CaRh2Al10 in Cmcm, No. 63; DFT (r2SCAN); plasma frequency ω_p: 2.85 eV; rms Fermi velocity ⟨v_F²⟩^(1/2): 5.70 ×10⁵ m/s; bulk resistivity × electron mean free path: 36.1 ×10⁻¹⁶ Ω m²; lowest free-carrier plasma energy: 2.59 eV; largest intraband plasma frequency: 3.00 eV; product of resistivity and electron mean free path along the most favourable axis: 34.6 ×10⁻¹⁶ Ω m²
La2PdPt3Sn2 in P3m1, No. 156; DFT (r2SCAN); plasma frequency ω_p: 4.97 eV; rms Fermi velocity ⟨v_F²⟩^(1/2): 6.43 ×10⁵ m/s; bulk resistivity × electron mean free path: 13.5 ×10⁻¹⁶ Ω m²; lowest free-carrier plasma energy: 3.90 eV; largest intraband plasma frequency: 5.43 eV; product of resistivity and electron mean free path along the most favourable axis: 11.6 ×10⁻¹⁶ Ω m²